Crystal, Space group, Case, Method, Result
NbIrNiZn, I-4m2, "Co substituting for Ni, 1 in 8", PBEsol, substitution energy 0.04 eV
Ba₄Sr₄Si₃Ge, P4̄3m, -, r²SCAN, volume 40.2 Å³ per atom
Ru₅Co₇, P3m1, -, optB86b-vdW, density of states within about 0.4 eV of the Fermi level 1.152 states/eV per atom; spin polarisation near the Fermi level -15.37 %; largest spin moment on one atom 1.615 μB
CrIr₅, P6̄2m, -, r²SCAN, density of states within about 0.2 eV of the Fermi level 0.777 states/eV per atom